Relaxed structures from a DFT study of H on Sb's site in GaAlSb2 (P-4m2)

They can include metastable forms and reference structures, such as a clean host or a free molecule. Learned potentials proposed many of the starting structures, and made any amorphous part.

A periodic cell (Al12Ga12HSb23, charge +2), relaxed in r2SCAN+rVV10:
48
Lattice="-4.3383 -8.6766 -6.1288 4.3383 -8.6766 6.1288 -8.6766 4.3383 6.1288" pbc="T T T"
H -4.347 -6.484 -3.5
Al -6.158 -6.503 -2.977
Al -2.506 -6.495 -2.991
Sb -2.232 -13.007 -1.603
Sb -6.448 -8.686 -1.504
Sb -2.234 -8.703 -1.54
Sb -6.47 -4.325 -1.488
Sb -2.232 -4.29 -1.526
Ga -4.319 -13.018 0.039
Ga -8.681 -4.344 0.013
Ga -4.331 -8.709 0.068
Ga -4.343 -4.287 0.064
Sb 0.024 -10.801 1.538
Sb -8.684 -6.525 1.482
Sb -4.316 -6.498 1.516
Sb -0.025 -6.516 1.506
Sb -8.944 -2.178 1.542
Sb -0.079 -2.21 1.529
Sb -4.298 -10.869 1.563
Sb -4.439 -2.155 1.594
Al -6.529 -10.85 3.001
Al -10.863 -6.48 2.988
Al -6.509 -6.483 3.014
Al -2.14 -10.846 3.109
Al -2.173 -6.515 3.088
Al -6.687 -2.168 3.058
Al -2.244 -2.169 3.1
Sb -6.44 -13.028 4.518
Sb -6.424 -8.683 4.539
Sb 2.082 -8.672 4.521
Sb -2.146 -8.68 4.638
Sb -6.513 -4.341 4.571
Sb -2.129 -4.346 4.611
Sb -6.522 0.007 4.565
Ga -8.665 -8.242 5.771
Ga -4.326 -4.351 6.078
Ga -8.688 -4.3 6.056
Ga -8.694 -0.039 6.071
Ga -4.341 0.016 6.064
Ga -4.32 -8.695 6.158
Ga 0.008 -8.696 6.183
Sb -4.219 -6.503 7.612
Sb -4.323 -2.168 7.564
Sb 0.3 -6.515 7.656
Al -6.411 -6.523 9.121
Al -1.989 -6.543 9.117
Al -6.475 -2.159 9.1
Ga -4.349 -4.788 11.874

A periodic cell (Al12Ga12HSb23), relaxed in r2SCAN+rVV10 with forces of up to 0.15 eV/Å left:
48
Lattice="-4.3383 -8.6766 -6.1288 4.3383 -8.6766 6.1288 -8.6766 4.3383 6.1288" pbc="T T T"
Al -2.876 -6.247 -3.636
H -4.786 -6.607 -3.406
Al -2.134 -10.903 -3
Al -6.372 -6.538 -2.901
Sb -2.319 -8.508 -1.821
Sb -2.312 -4.353 -1.703
Sb -6.545 -8.735 -1.46
Sb -6.504 -4.298 -1.492
Sb -1.907 -13.071 -1.371
Ga -4.203 -13.025 -0.033
Ga -4.295 -8.682 -0.049
Ga -8.664 -4.298 0.042
Ga -4.333 -4.319 0.004
Sb 0.036 -10.864 1.398
Sb -4.251 -10.845 1.482
Sb -8.696 -6.512 1.504
Sb -4.321 -6.515 1.497
Sb -0.004 -6.528 1.459
Sb -0.005 -2.251 1.542
Sb -4.389 -2.171 1.539
Sb -8.895 -2.134 1.543
Al -6.445 -10.801 2.997
Al -2.077 -10.849 3.031
Al -6.509 -6.506 3.028
Al -2.149 -6.506 3.041
Al -6.631 -2.166 3.016
Al -2.208 -2.179 3.074
Sb -6.411 -12.997 4.528
Sb -6.435 -8.67 4.566
Sb -2.072 -8.679 4.576
Sb 2.177 -8.65 4.593
Sb -2.096 -4.353 4.604
Sb -6.51 -4.331 4.553
Sb -6.522 0.001 4.559
Ga -8.795 -4.306 5.928
Ga -8.598 4.031 5.905
Ga -8.772 -0.059 5.964
Ga -4.257 -8.724 6.065
Ga -4.314 -4.351 6.097
Ga 0.047 -8.683 6.165
Ga -4.386 -0.03 6.151
Ga -8.262 -9.052 6.499
Sb -4.269 -6.535 7.599
Sb -4.326 -2.202 7.647
Sb 0.19 -6.5 7.666
Al -6.487 -6.459 9.111
Al -2.072 -6.526 9.127
Al -6.496 -2.11 9.185

A periodic cell (Al12Ga12HSb23, charge -2), relaxed in r2SCAN+rVV10 with forces of up to 0.12 eV/Å left:
48
Lattice="-4.3383 -8.6766 -6.1288 4.3383 -8.6766 6.1288 -8.6766 4.3383 6.1288" pbc="T T T"
H -5.371 -6.925 -4.211
Al -2.239 -10.935 -3.161
Al -6.589 -6.663 -3.104
Sb -2.168 -13.094 -1.624
Sb -2.136 -8.789 -1.564
Sb -6.436 -4.44 -1.626
Sb -2.112 -4.403 -1.628
Sb -6.505 -8.798 -1.539
Ga -8.669 -4.365 -0.125
Ga -4.264 -4.372 -0.074
Ga -4.313 -8.725 -0.036
Ga 0.002 -4.298 0.036
Ga 0.536 -15.232 1.161
Sb 0.014 -1.986 1.364
Sb 0.055 -10.996 1.457
Sb -4.319 -10.906 1.48
Sb 0.023 -6.566 1.472
Sb -8.658 -6.507 1.492
Sb -4.298 -6.535 1.464
Sb -8.551 -2.216 1.485
Sb -4.264 -2.196 1.475
Al -2.126 -10.924 2.987
Al -2.136 -6.587 3.03
Al -6.467 -6.466 3.001
Al -10.769 -2.314 2.984
Al -2.046 -2.272 2.988
Al -6.412 -2.131 3.043
Al -6.447 -10.895 3.093
Al 2.156 -10.793 3.102
Al 2.152 -6.673 3.075
Sb -6.443 -8.631 4.52
Sb -2.148 -8.76 4.566
Sb -2.143 -4.414 4.568
Sb -6.474 -4.318 4.577
Sb -6.489 0.045 4.603
Sb 2.377 -8.698 4.755
Sb -6.727 -12.847 4.881
Ga -8.659 -8.876 5.993
Ga 0.069 -8.707 6.039
Ga -4.31 -8.69 6.126
Ga -8.66 -4.426 6.109
Ga -4.303 -4.357 6.123
Ga 0.043 -4.406 6.09
Ga -4.323 -0.039 6.149
Sb -4.326 -6.508 7.68
Sb -0.105 -6.539 7.668
Sb -4.313 -2.205 7.674
Al -2.224 -6.335 9.343

A periodic cell (Al12Ga12HSb23, charge -4), relaxed in r2SCAN+rVV10 with forces of up to 0.13 eV/Å left:
48
Lattice="-4.3383 -8.6766 -6.1288 4.3383 -8.6766 6.1288 -8.6766 4.3383 6.1288" pbc="T T T"
Ga -4.291 -8.144 -5.407
Al -5.896 -6.502 -3.651
Al -2.764 -6.529 -3.662
Al -2.156 -10.926 -3.026
H -4.317 -6.484 -2.942
Sb -6.486 -8.574 -1.769
Sb -6.494 -4.457 -1.771
Sb -2.19 -8.569 -1.734
Sb -2.186 -4.453 -1.739
Sb -1.993 -13.049 -1.376
Ga -4.352 -8.699 -0.164
Ga -8.627 -4.322 -0.151
Ga -4.356 -4.348 -0.173
Ga -0.068 -8.696 -0.08
Ga 0.019 -13.556 0.697
Sb -4.374 -6.528 1.426
Sb -4.337 -2.181 1.41
Sb 0.025 -10.854 1.509
Sb -4.364 -10.834 1.461
Sb -8.675 -6.504 1.451
Sb 0.034 -6.508 1.479
Sb -8.767 -2.21 1.486
Sb 0.044 -2.174 1.488
Al -2.165 -10.828 3.017
Al -2.188 -6.51 2.975
Al -6.534 -2.179 2.955
Al -2.15 -2.19 2.998
Al -6.498 -10.848 3.105
Al -6.527 -6.594 3.059
Al 2.189 -6.486 3.117
Al 2.142 -10.741 3.162
Sb -6.515 -4.349 4.539
Sb -6.499 -0.006 4.528
Sb -2.194 -8.652 4.561
Sb -2.184 -4.355 4.558
Sb -6.643 -12.975 4.721
Sb -6.658 -8.717 4.718
Sb 2.348 -8.585 4.772
Ga -8.727 0.006 6.034
Ga -4.266 0.009 6.01
Ga -4.379 -8.705 6.097
Ga 0.018 -8.597 6.081
Ga -4.351 -4.355 6.122
Ga 0.028 -4.382 6.081
Sb -4.323 -2.149 7.616
Sb -4.362 -6.519 7.669
Sb 0.087 -6.483 7.702
Al -2.152 -6.425 9.206

A periodic cell (Al12Ga12HSb23, charge -3, atomic moments summing to 0.5 μB), relaxed in r2SCAN+rVV10 with forces of up to 0.16 eV/Å left:
48
Lattice="-4.3383 -8.6766 -6.1288 4.3383 -8.6766 6.1288 -8.6766 4.3383 6.1288" pbc="T T T"
H -5.425 -7.081 -4.31
Al -2.237 -10.903 -3.138
Al -6.517 -6.64 -3.139
Sb -2.118 -13.049 -1.581
Sb -2.127 -8.721 -1.583
Sb -6.441 -4.429 -1.624
Sb -2.107 -4.389 -1.607
Sb -6.498 -8.767 -1.54
Ga -4.268 -4.363 -0.068
Ga -8.682 -4.34 -0.122
Ga -8.655 -8.705 0.017
Ga -4.295 -8.73 -0.041
Ga 0.005 -4.288 0.049
Ga 0.457 -15.481 1.03
Sb 0.024 -1.989 1.366
Sb -4.319 -10.903 1.493
Sb 0.062 -10.942 1.468
Sb -8.661 -6.494 1.493
Sb -4.301 -6.537 1.47
Sb 0.042 -6.547 1.492
Sb -8.616 -2.204 1.512
Sb -4.276 -2.188 1.479
Al -10.926 -2.243 2.932
Al -2.115 -10.901 2.996
Al -2.133 -6.571 3.033
Al -6.473 -6.496 3.018
Al -2.047 -2.249 2.989
Al -6.441 -2.137 3.036
Al -6.453 -10.91 3.109
Al 2.169 -10.773 3.118
Al 2.17 -6.627 3.105
Sb -6.48 -8.653 4.552
Sb -2.141 -8.742 4.573
Sb -2.146 -4.394 4.572
Sb -6.475 -4.326 4.574
Sb -6.485 0.034 4.596
Sb -6.728 -12.911 4.841
Sb 2.429 -8.679 4.754
Ga 0.107 -8.701 6.024
Ga -4.319 -8.698 6.12
Ga -8.666 -4.396 6.114
Ga -4.308 -4.365 6.132
Ga 0.055 -4.402 6.083
Ga -8.648 -8.924 6.153
Sb -0.056 -6.552 7.644
Sb -4.316 -6.524 7.678
Sb -4.31 -2.2 7.673
Al -2.168 -6.357 9.295

A periodic cell (Al12Ga12HSb23, charge -1, atomic moments summing to 0.5 μB), relaxed in r2SCAN+rVV10 with forces of up to 0.13 eV/Å left:
48
Lattice="-4.3383 -8.6766 -6.1288 4.3383 -8.6766 6.1288 -8.6766 4.3383 6.1288" pbc="T T T"
Al -3.09 -6.503 -3.973
H -4.887 -6.537 -3.434
Al -2.178 -10.944 -3.021
Al -6.445 -6.52 -2.896
Sb -2.323 -8.548 -1.817
Sb -2.329 -4.485 -1.812
Sb -6.545 -8.744 -1.472
Sb -6.492 -4.293 -1.481
Sb -1.928 -13.084 -1.371
Ga -0.133 -4.399 -0.185
Ga -4.293 -8.696 -0.051
Ga -4.22 -13.037 -0.031
Ga -8.679 -4.296 -0.021
Ga -4.281 -4.327 -0.035
Ga -12.687 -4.103 0.344
Sb -4.263 -10.856 1.488
Sb 0.069 -10.802 1.483
Sb -8.71 -6.507 1.491
Sb -4.321 -6.518 1.489
Sb 0.019 -6.524 1.48
Sb -8.948 -2.17 1.53
Sb -4.383 -2.173 1.518
Sb 0.001 -2.24 1.487
Al -6.442 -10.852 3.029
Al -2.091 -10.845 3.039
Al -6.516 -6.514 3.009
Al -2.145 -6.517 3.036
Al -6.649 -2.185 2.982
Al -2.175 -2.191 3.043
Al 2.197 -6.533 3.116
Sb -6.517 -4.339 4.55
Sb -6.536 -0.025 4.549
Sb -6.474 -13.029 4.56
Sb -6.44 -8.678 4.562
Sb -2.067 -8.678 4.59
Sb -2.112 -4.358 4.598
Sb 2.413 -8.641 4.776
Ga -8.8 -4.309 5.943
Ga -4.264 -8.739 6.081
Ga 0.127 -8.687 6.11
Ga -4.319 -4.355 6.106
Ga -4.393 -0.041 6.147
Ga -8.329 -8.935 6.467
Sb -4.296 -6.542 7.614
Sb 0.143 -6.519 7.663
Sb -4.327 -2.206 7.663
Al -2.102 -6.522 9.143
Al -6.451 -6.434 9.232

A periodic cell (Al12Ga12HSb23, charge +1, atomic moments summing to 0.4 μB), relaxed in r2SCAN+rVV10:
48
Lattice="-4.3383 -8.6766 -6.1288 4.3383 -8.6766 6.1288 -8.6766 4.3383 6.1288" pbc="T T T"
H -4.375 -6.49 -3.428
Al -6.168 -6.503 -2.976
Al -2.542 -6.502 -3.039
Sb -2.189 -13.024 -1.596
Sb -2.241 -8.704 -1.563
Sb -6.46 -8.692 -1.499
Sb -6.468 -4.321 -1.486
Sb -2.239 -4.301 -1.547
Ga -4.289 -13.032 0.018
Ga -8.701 -4.336 -0.017
Ga -4.327 -8.707 0.059
Ga -4.336 -4.286 0.065
Sb -4.277 -10.876 1.544
Sb 0.033 -10.876 1.496
Sb -8.701 -6.513 1.48
Sb -4.329 -6.503 1.528
Sb -0.037 -6.518 1.474
Sb -8.938 -2.181 1.538
Sb -0.069 -2.127 1.471
Sb -4.419 -2.144 1.592
Al -6.492 -10.86 3.006
Al -10.888 -6.502 2.989
Al -6.534 -6.494 3.022
Al -2.11 -10.845 3.092
Al -2.169 -6.518 3.084
Al -6.676 -2.167 3.052
Al -2.199 -2.171 3.084
Sb -6.484 -13.024 4.538
Sb -6.455 -8.69 4.541
Sb 2.148 -8.675 4.546
Sb -2.132 -8.683 4.638
Sb -6.516 -4.345 4.573
Sb -2.124 -4.348 4.612
Sb -6.527 0.009 4.57
Ga -8.657 -8.583 5.955
Ga -8.704 -4.335 6.049
Ga -4.33 -8.706 6.127
Ga -4.324 -4.345 6.087
Ga -8.71 -0.002 6.065
Ga -4.349 0.003 6.086
Ga 0.045 -8.686 6.16
Sb -4.234 -6.516 7.607
Sb -4.329 -2.174 7.6
Sb 0.284 -6.515 7.674
Al -6.425 -6.51 9.126
Al -2.016 -6.527 9.132
Al -6.519 -2.178 9.115
Ga -4.331 -4.336 12.142

A periodic cell (Al12Ga12HSb23, charge +2), relaxed in r2SCAN+rVV10 with forces of up to 0.12 eV/Å left:
48
Lattice="-4.3383 -8.6766 -6.1288 4.3383 -8.6766 6.1288 -8.6766 4.3383 6.1288" pbc="T T T"
H -3.752 -6.47 -4.117
Al -2.405 -6.484 -3.176
Al -2.177 -10.807 -3.073
Al -6.881 -6.494 -2.78
Sb -2.214 -8.626 -1.575
Sb -2.215 -4.348 -1.562
Sb -2.231 -13.007 -1.544
Sb -6.489 -8.723 -1.473
Sb -6.501 -4.275 -1.458
Ga -0.047 -8.623 -0.053
Ga -4.381 -12.95 0.003
Ga -4.305 -8.655 0.029
Ga -0.043 -4.363 -0.048
Ga -4.309 -4.338 0.035
Ga -8.683 -4.315 0.076
Sb -4.362 -10.821 1.536
Sb -8.688 -6.512 1.528
Sb -4.348 -6.499 1.541
Sb -0.038 -6.497 1.522
Sb -0.024 -10.771 1.575
Sb -4.418 -2.184 1.556
Sb -0.046 -2.212 1.561
Sb -8.788 -2.15 1.576
Al -6.555 -10.823 3.04
Al -2.217 -10.826 3.083
Al -6.522 -6.479 3.066
Al -2.187 -6.499 3.084
Al -6.597 -2.164 3.091
Al -2.245 -2.167 3.063
Sb -6.452 -12.983 4.587
Sb -6.444 -8.676 4.598
Sb -2.189 -8.666 4.616
Sb 2.083 -8.644 4.589
Sb -6.53 -4.332 4.612
Sb -2.191 -4.325 4.6
Sb -6.529 0.016 4.6
Ga -8.684 3.953 5.841
Ga -8.67 -8.277 5.873
Ga -4.355 -4.334 6.119
Ga -4.376 0.017 6.132
Ga -4.317 -8.676 6.187
Ga -0.048 -8.732 6.156
Sb -4.335 -6.485 7.649
Sb -0.015 -6.495 7.575
Sb -4.359 -2.163 7.624
Al -6.516 -2.148 9.149
Al -6.492 -6.508 9.195
Al -2.166 -6.507 9.189

A periodic cell (Al12Ga12HSb23, charge +2), relaxed in r2SCAN+rVV10 with forces of up to 0.16 eV/Å left:
48
Lattice="-4.3383 -8.6766 -6.1288 4.3383 -8.6766 6.1288 -8.6766 4.3383 6.1288" pbc="T T T"
H -3.812 -6.49 -3.958
Al -2.407 -6.488 -3.142
Al -6.741 -6.49 -2.819
Sb -2.198 -13.006 -1.559
Sb -2.181 -8.64 -1.568
Sb -2.187 -4.339 -1.558
Sb -6.448 -8.714 -1.486
Sb -6.45 -4.272 -1.469
Ga -4.339 -12.964 0.006
Ga -8.675 -8.66 -0.01
Ga -4.274 -8.666 0.032
Ga -8.648 -4.316 0.05
Ga -4.277 -4.326 0.048
Sb -4.318 -10.831 1.536
Sb -8.659 -6.507 1.511
Sb -4.301 -6.503 1.535
Sb 0.004 -6.505 1.518
Sb -0.018 -2.216 1.55
Sb 0.021 -10.785 1.561
Sb -8.8 -2.156 1.557
Sb -4.393 -2.167 1.556
Al -6.517 -10.827 3.026
Al -10.825 -6.466 3.041
Al -6.487 -6.477 3.043
Al -2.168 -10.821 3.078
Al -2.146 -6.496 3.083
Al -6.592 -2.161 3.07
Al -2.213 -2.162 3.062
Sb -6.424 -12.989 4.568
Sb -6.419 -8.675 4.577
Sb -2.153 -8.665 4.616
Sb 2.13 -8.648 4.574
Sb -6.497 -4.331 4.592
Sb -2.15 -4.321 4.597
Sb -6.494 0.013 4.588
Ga -8.65 3.956 5.844
Ga -8.643 -8.277 5.853
Ga -0.003 -8.719 6.15
Ga -8.681 -4.29 6.072
Ga -4.324 -4.334 6.104
Ga -8.684 -0.038 6.076
Ga -4.295 -8.682 6.171
Sb -4.287 -6.487 7.631
Sb 0.066 -6.498 7.587
Sb -4.319 -2.166 7.61
Al -6.473 -2.149 9.139
Al -6.445 -6.512 9.176
Al -2.113 -6.513 9.171

A periodic cell (Al12Ga12HSb23, charge +1, atomic moments summing to 0.4 μB), relaxed in r2SCAN+rVV10 with forces of up to 0.23 eV/Å left:
48
Lattice="-4.3383 -8.6766 -6.1288 4.3383 -8.6766 6.1288 -8.6766 4.3383 6.1288" pbc="T T T"
H -4.985 -6.542 -3.957
Al -6.349 -6.534 -3.118
Sb -2.233 -13.054 -1.553
Sb -2.226 -8.753 -1.515
Sb -6.522 -8.68 -1.548
Sb -6.503 -4.381 -1.549
Sb -2.226 -4.303 -1.513
Ga -8.681 -4.402 -0.052
Ga -4.398 -8.691 0.017
Ga -4.391 -4.345 0.027
Ga 0.042 -17.195 0.089
Sb -8.683 -2.201 1.448
Sb -4.33 -10.863 1.515
Sb -8.69 -6.539 1.502
Sb -4.34 -6.525 1.524
Sb -0.016 -6.514 1.512
Sb -4.354 -2.177 1.531
Sb -0.036 -2.129 1.496
Sb 0.013 -10.858 1.581
Al -6.508 -10.898 3.032
Al -10.872 -6.539 3.01
Al -6.524 -6.511 3.04
Al -2.192 -10.871 3.09
Al -2.174 -6.526 3.068
Al -6.53 -2.187 3.068
Al -2.177 -2.184 3.076
Al -10.593 -2.191 3.25
Sb -6.518 -13.032 4.593
Sb -6.454 -8.716 4.564
Sb -2.154 -8.693 4.603
Sb 2.199 -8.672 4.64
Sb -6.513 -4.363 4.595
Sb -2.166 -4.357 4.596
Sb -6.524 -0.013 4.588
Ga -8.676 -8.388 5.885
Ga -4.314 -8.655 6.131
Ga 0.012 -8.692 6.131
Ga -8.683 -4.345 6.106
Ga -4.332 -4.348 6.117
Ga -8.683 0.003 6.115
Ga -4.348 -0.023 6.105
Ga -0.03 -4.372 6.164
Sb -4.293 -6.505 7.648
Sb -4.342 -2.184 7.629
Sb 0.084 -6.539 7.666
Al -6.441 -6.485 9.196
Al -2.113 -6.525 9.185
Al -6.506 -2.22 9.167

A periodic cell (Al12Ga12HSb23, charge +1, atomic moments summing to 0.4 μB), relaxed in r2SCAN+rVV10 with forces of up to 0.31 eV/Å left:
48
Lattice="-4.3383 -8.6766 -6.1288 4.3383 -8.6766 6.1288 -8.6766 4.3383 6.1288" pbc="T T T"
H -3.731 -6.486 -3.978
Al -2.372 -6.488 -3.145
Al -6.832 -6.489 -2.862
Sb -2.196 -13.002 -1.58
Sb -2.203 -8.651 -1.584
Sb -2.21 -4.323 -1.58
Sb -6.497 -8.709 -1.521
Sb -6.502 -4.275 -1.514
Ga -0.041 -8.693 -0.058
Ga -0.039 -13.147 -0.01
Ga -4.314 -8.664 -0.002
Ga -8.699 -4.32 0.018
Ga -4.322 -4.334 0.006
Sb -0.016 -10.9 1.464
Sb -4.345 -10.841 1.487
Sb -8.702 -6.512 1.49
Sb -4.365 -6.505 1.512
Sb -0.048 -6.503 1.454
Sb -4.418 -2.164 1.513
Sb -8.799 -2.148 1.518
Sb -0.042 -2.146 1.508
Al -6.521 -10.808 3.006
Al -2.17 -10.826 3.012
Al -10.866 -6.481 3.032
Al -6.545 -6.511 3.046
Al -2.187 -6.498 3.035
Al -6.608 -2.169 3.041
Al -2.234 -2.161 3.02
Sb -6.48 -12.978 4.545
Sb 2.085 -8.638 4.527
Sb -6.533 -8.686 4.588
Sb -2.191 -8.672 4.562
Sb -6.542 -4.34 4.567
Sb -2.194 -4.325 4.554
Sb -6.529 0.012 4.559
Ga -4.355 -8.688 6.092
Ga -0.044 -8.709 6.101
Ga -4.363 -4.329 6.075
Ga -0.019 -4.29 6.058
Ga -8.716 0.013 6.054
Ga -4.379 -0.003 6.11
Sb -4.354 -6.501 7.59
Sb -0.025 -6.486 7.556
Sb -4.364 -2.18 7.613
Al -6.522 -6.509 9.134
Al -6.56 -2.125 9.115
Al -2.198 -6.505 9.15
Ga -4.373 -4.512 12.028

A periodic cell (Al12Ga12HSb23), relaxed in r2SCAN+rVV10 with forces of up to 0.28 eV/Å left:
48
Lattice="-4.3383 -8.6766 -6.1288 4.3383 -8.6766 6.1288 -8.6766 4.3383 6.1288" pbc="T T T"
Ga -4.754 -8.298 -5.662
Al -5.96 -6.796 -3.612
H -3.73 -6.428 -3.563
Al -2.219 -6.523 -3.006
Sb -6.408 -4.59 -1.804
Sb -6.437 -8.689 -1.683
Sb -2.232 -13.034 -1.549
Sb -2.15 -8.717 -1.496
Sb -2.117 -4.343 -1.49
Ga -8.657 -4.411 -0.197
Ga -8.617 -8.659 -0.104
Ga -4.381 -4.374 -0.087
Ga -4.367 -8.745 -0.028
Sb -4.38 -10.902 1.523
Sb -8.678 -6.514 1.451
Sb -4.353 -6.547 1.463
Sb 0.005 -6.492 1.534
Sb -8.74 -2.26 1.467
Sb -4.381 -2.211 1.467
Sb -0.033 -2.11 1.536
Sb 0.032 -10.814 1.6
Al -2.204 -6.581 3.037
Al -10.844 -6.491 3.026
Al -6.52 -6.495 3.012
Al -6.554 -2.168 3.016
Al -6.545 -10.914 3.096
Al -2.203 -10.935 3.059
Al -2.206 -2.272 3.053
Sb -2.246 -8.751 4.586
Sb -6.484 -8.683 4.578
Sb 2.122 -8.657 4.63
Sb -2.191 -4.427 4.596
Sb -6.499 -4.34 4.572
Sb -6.5 0.008 4.572
Sb -6.752 -12.938 4.813
Ga -8.7 -8.347 5.913
Ga -0.092 -8.666 6.115
Ga -4.345 -4.36 6.124
Ga -8.645 -4.318 6.114
Ga -8.635 0.042 6.148
Ga -4.361 -8.701 6.18
Ga -0.05 -4.417 6.164
Sb -4.312 -2.154 7.589
Sb -4.3 -6.508 7.671
Sb 0.093 -6.547 7.72
Al -6.475 -2.197 9.162
Al -6.436 -6.511 9.254
Al -2.156 -6.409 9.29

A periodic cell (Al12Ga12HSb23, charge -2), relaxed in r2SCAN+rVV10 with forces of up to 0.11 eV/Å left:
48
Lattice="-4.3383 -8.6766 -6.1288 4.3383 -8.6766 6.1288 -8.6766 4.3383 6.1288" pbc="T T T"
H -3.282 -6.846 -4.103
Al -2.29 -10.89 -3.2
Al -6.554 -6.701 -3.186
Sb -6.48 -4.469 -1.657
Sb -2.167 -13.019 -1.633
Sb -6.544 -8.807 -1.577
Sb -2.147 -8.763 -1.571
Sb -2.147 -4.333 -1.595
Ga -8.727 -4.411 -0.199
Ga -4.351 -8.724 -0.068
Ga -4.336 -4.375 -0.08
Ga -0.004 -4.28 0.039
Ga -0.447 -15.186 1.196
Sb -0.029 -1.946 1.321
Sb -8.608 -2.244 1.413
Sb 0.055 -10.965 1.494
Sb -4.345 -10.901 1.451
Sb 0.006 -6.553 1.464
Sb -8.71 -6.522 1.455
Sb -4.342 -6.548 1.454
Sb -4.305 -2.199 1.459
Al -2.16 -10.937 2.982
Al -2.167 -6.594 3.012
Al -6.526 -6.511 2.987
Al -2.071 -2.29 2.963
Al -6.474 -2.164 3.01
Al -6.478 -10.979 3.062
Al 2.177 -10.715 3.147
Al 2.132 -6.612 3.085
Al -10.685 -2.238 3.062
Sb -6.479 -8.702 4.487
Sb -2.176 -8.768 4.554
Sb -2.177 -4.424 4.558
Sb -6.502 -4.349 4.553
Sb -6.532 0.015 4.559
Sb -6.764 -12.968 4.787
Sb 2.404 -8.591 4.835
Ga -8.64 -8.842 6.004
Ga 0.045 -8.694 6.026
Ga -4.354 -8.695 6.093
Ga -8.668 -4.421 6.113
Ga -4.335 -4.378 6.117
Ga 0.025 -4.409 6.067
Ga -4.364 -0.059 6.11
Sb -0.116 -6.557 7.631
Sb -4.362 -6.533 7.667
Sb -4.35 -2.213 7.652
Al -2.217 -6.378 9.268

A periodic cell (Al12Ga12HSb23), relaxed in r2SCAN+rVV10:
48
Lattice="-4.3383 -8.6766 -6.1288 4.3383 -8.6766 6.1288 -8.6766 4.3383 6.1288" pbc="T T T"
H -4.379 -6.498 -3.218
Al -2.233 -10.854 -3.135
Al -2.542 -6.489 -2.983
Al -6.19 -6.501 -2.923
Sb -2.117 -13.05 -1.6
Sb -2.215 -8.717 -1.558
Sb -6.481 -8.708 -1.483
Sb -6.498 -4.296 -1.476
Sb -2.243 -4.27 -1.525
Ga -4.241 -13.049 -0.033
Ga -4.319 -8.709 0.041
Ga -8.752 -4.318 -0.034
Ga -0.034 -4.218 -0.039
Ga -4.361 -4.284 0.072
Sb 0.059 -11.114 1.419
Sb -0.039 -6.507 1.426
Sb -0.047 -1.89 1.421
Sb -4.243 -10.888 1.502
Sb -8.718 -6.497 1.478
Sb -4.344 -6.514 1.532
Sb -8.959 -2.165 1.537
Sb -4.419 -2.128 1.586
Al -6.434 -10.854 2.977
Al -2.054 -10.866 3.034
Al -6.553 -6.517 3.028
Al -6.686 -2.157 3.05
Al -2.162 -2.152 3.046
Al -2.156 -6.523 3.054
Sb -6.544 -12.989 4.541
Sb -6.522 -8.713 4.54
Sb 2.2 -8.658 4.547
Sb -2.12 -8.7 4.599
Sb -6.519 -4.35 4.562
Sb -2.098 -4.343 4.574
Sb -6.534 0.026 4.569
Ga -8.673 -12.421 6.105
Ga -8.647 -9.26 6.107
Ga -4.351 -8.718 6.065
Ga 0.064 -8.671 6.125
Ga -8.69 -4.436 6.08
Ga -4.304 -4.335 6.062
Ga -4.365 -0.007 6.11
Sb -4.243 -6.526 7.577
Sb -4.324 -2.19 7.613
Sb 0.273 -6.508 7.682
Al -6.45 -6.501 9.107
Al -2.046 -6.499 9.134
Al -6.559 -2.179 9.102

A periodic cell (Al12Ga12HSb23, charge -3, atomic moments summing to 0.5 μB), relaxed in r2SCAN+rVV10 with forces of up to 0.19 eV/Å left:
48
Lattice="-4.3383 -8.6766 -6.1288 4.3383 -8.6766 6.1288 -8.6766 4.3383 6.1288" pbc="T T T"
Ga -4.049 -8.361 -5.709
Al -3.128 -6.511 -4.011
H -4.934 -6.534 -3.5
Al -2.185 -10.919 -2.981
Al -6.472 -6.517 -2.945
Sb -2.258 -8.497 -1.828
Sb -2.266 -4.54 -1.827
Sb -6.533 -8.729 -1.487
Sb -6.487 -4.306 -1.493
Sb -1.929 -13.078 -1.387
Ga -4.25 -8.697 -0.085
Ga -0.142 -8.687 -0.127
Ga -0.153 -4.357 -0.127
Ga -4.237 -4.329 -0.073
Ga -4.219 -13.028 -0.041
Ga -8.679 -4.292 -0.02
Sb -4.278 -10.847 1.494
Sb 0.076 -10.835 1.478
Sb -8.707 -6.502 1.504
Sb -4.301 -6.514 1.47
Sb 0.045 -6.521 1.458
Sb -8.919 -2.172 1.546
Sb -4.348 -2.184 1.507
Sb 0.036 -2.212 1.488
Al -2.08 -10.849 3.029
Al -6.49 -6.525 3.012
Al -2.119 -6.519 3.021
Al -6.619 -2.183 2.974
Al -2.135 -2.185 3.031
Al -6.45 -10.852 3.053
Al 2.192 -10.802 3.139
Al 2.18 -6.533 3.128
Sb -6.499 -13.033 4.575
Sb -6.475 -8.671 4.577
Sb -2.08 -8.68 4.586
Sb -2.12 -4.354 4.59
Sb -6.531 -4.341 4.554
Sb -6.547 -0.025 4.558
Sb 2.422 -8.652 4.749
Ga -4.282 -8.74 6.086
Ga 0.136 -8.691 6.093
Ga -4.331 -4.363 6.106
Ga -4.389 -0.026 6.138
Ga -8.376 -9.02 6.541
Sb -4.324 -6.544 7.626
Sb 0.101 -6.522 7.643
Sb -4.33 -2.201 7.662
Al -2.118 -6.512 9.156
